the study of a defect (r2SCAN, against HSE06's band edges) predicts that the Cu_i defect in strontium orthostannate (Cmce) has a mid-gap defect formation energy in the most favourable chemical-potential limit of 2.03 eV and a midgap interstitial formation energy E_form relative to the elemental phase of 2.03 eV.

r2SCAN+rVV10 predicts that N1 Ti3 Zn2 (P4132) has a bulk modulus B of 159 GPa.

r2SCAN+rVV10 predicts that Ag1 Cs1 Hf1 Se3 (Cmcm) has an atomic volume of 27.4 Å^3/atom.

r2SCAN+U predicts that Ga7 Mo8 Ni1 O32 (Fmm2) has a bulk modulus B of 215 GPa.

r2SCAN predicts that HoCuPb (P63/mmc) (remark: 4f moments left out) has a net magnetization of 0.00 μB/atom.

r2SCAN gives La1 O4 U1 (R-3m) a maximum local magnetic moment of 0.85 Bohr magnetons, a μ_0M_s of 0.00 T and a lowest energy among non-FM spin configurations, referenced to FM of -2 meV per magnetic atom.

r2SCAN+rVV10 predicts that La3GaSe2 (Immm) has an enthalpy of formation of -1.74 eV/atom.

r2SCAN gives In1 Pt1 Sr1 (Pnma) an atomic volume of 24.5 Å^3/atom.

r2SCAN+U predicts that Mo2 O4 Zn1 (Fd-3m) has a bulk modulus B of 169 GPa.

r2SCAN+rVV10 gives the Pd_i defect in Cd1 Hg2 S1 Te2 (Cmc21) a Pd binding energy (one added atom) of -0.63 eV, a lattice volume expansion due to a single palladium interstitial of -2.7 Å^3 and a M_tot(host cell + one Pd atom) − M_tot(host cell) of 0.00 Bohr magnetons.

a search for surface states (r2SCAN) gives karrooite (MgTi2O5) (Cmcm) (remark: may differ on a face or cut of like energy) a calculated intrusion of empty surface bands into the bulk gap of 0.00 eV, a calculated energy by which filled surface states extend into the bandgap of 0.33 eV and a calculated total in-gap energy width of surface states of 0.33 eV.

r2SCAN predicts that Hf2 Ir1 Mn3 (P63/mmc) has an enthalpy of formation of -0.47 eV/atom.

the study of a defect (r2SCAN, along one configuration coordinate) predicts that the As_S defect in monoclinic Cu2SiS3 has a FWHM of the defect emission band at 300 K of 0.19 eV.

r2SCAN gives TaWB2 (Amm2) an atomic volume of 10.8 Å^3/atom.

r2SCAN predicts that Al18 Bi1 Mn8 Ni9 (C2/m) (remark: the magnetic order is undecided) has a net magnetization of 0.69 μB/atom.

r2SCAN predicts that the V_S[0] defect in S1 Sb1 Sc2 (Pnma) (S-rich regime) has a formation energy of 4.88 eV.